{"compound": "Ta6RhPt", "space_group": "P4/mmm", "method": "PET-MAD-S 1.6 (machine-learned potential)", "lowest optical phonon frequency at Γ (imaginary shown as negative) [cm^-1]": 56.52}